First-principles data

Task: estimate the r2SCAN+rVV10 result for half-Heusler ZrNiSn (F-43m).
Answer: G 83 GPa and Young modulus 207 GPa
As measured, it has a shear modulus of 85 GPa (half-Heusler, isotropic polycrystal, printed as c44, RUS) and a Young's modulus of 187.7 GPa (half-Heusler, polycrystal, RUS).

Q: What does r2SCAN+rVV10 give for MgIn₂GeN₄ (No. 31)?
A: The G is 70 GPa and the Young modulus is 183 GPa.

Q: What does Boltzmann equation in the hybrid HSE06 give for ordered Cd₀.₈Zn₀.₂Te (No. 160)?
A: The wave-like tunneling fraction of κL at 300 K from the Boltzmann transport equation with HSE06 is 2.22 %, the HSE06 Boltzmann-transport lattice thermal conductivity anisotropy (highest/lowest direction) at 300 K is 1.04, the κL along the lowest-κ direction at 300 K (HSE06, BTE) is 4.45 W/(m K), the mean frequency-normalised phonon linewidth at 300 K from HSE06 Boltzmann transport is 2.09 % and the Tr(κph)/3 at 300 K at the HSE06 level is 4.6 W/(m K).

Task: estimate the Boltzmann equation in the hybrid HSE06, with Li's mass set to 1 result for LiMnVO₄ (No. 91) (temperature: 300, grain: 50, mass of: Li, mass: 1.0).
Answer: average phonon linewidth-to-frequency ratio at 300 K from the HSE06 Boltzmann transport equation with the mass of one element altered 5.15 %, coherence fraction κC/κL at 300 K (HSE06 phonon BTE, one element's mass changed) 21.59 %, 4ph share of the total scattering rate of heat-carrying phonons at 300 K (HSE06 phonon BTE, mass substitution on one element) 11.4 % and κL-weighted median phonon MFP at 300 K (HSE06 BTE, one element's atomic mass modified) 23.8 nm

Q: What does PBEsol give for Ga₃Te (No. 166)?
A: The theoretical band gap is 0.00 eV.

Q: What does r2SCAN give for Pr₃Mg₄Tl₄ (No. 71)?
A: The mass density is 7.60 g/cm³, the ΔE vs. competing phases is -22 meV atom⁻¹ and the Fermi-level density of states is 0.29 per eV per atom.

Q: What does r2SCAN give for YO (No. 166)?
A: The bulk modulus B0 is 113 GPa.

Q: What does AMSET (r2SCAN's bands fitted to HSE06's, with spin-orbit coupling) give for BaSe₂S (No. 113)?
A: The AMSET-calculated hole mobility μh at 300 K is 3 cm²/(V s), the AMSET power factor S²σ at optimal hole doping at 300 K is 18.9 μW/(cm K²), the Seebeck coefficient calculated with AMSET at 300 K and a hole concentration of 10¹⁹ cm⁻³ is 371 μV K⁻¹, the maximum p-type thermoelectric figure of merit at 300 K (assumed κL) is 0.27, the second-best-axis μp at 300 K computed with AMSET is 3 cm²/(V s) and the 1/τ_POP (holes, pure crystal, 300 K) is 279.9 per ps.

Q: What does r2SCAN give for CaCu₃Ga₂ (No. 65)?
A: The bulk modulus B0 is 95 GPa.

Q: What does r2SCAN give for RbTl₂NbO₄ (No. 44) (remark: with spin-orbit coupling)?
A: The ΔE vs. competing phases is 36 meV atom⁻¹.

Task: estimate the PBE0 result for corundum-type In2O3 (R-3c).
Answer: theoretical lowest direct bandgap 3.47 eV, mass density 7.28 g/cm³ and ΔE vs. competing phases 26 meV atom⁻¹
As measured, it has a density of 7.311 g/cm³ (hexagonal). As measured, In2O3 (Ia-3) has a band gap of 2.6 eV.

Task: estimate the r2SCAN result for AgGaO₂(320) (No. 33) (remark: may be polar).
Answer: surface energy per unit area 1.02 J/m^2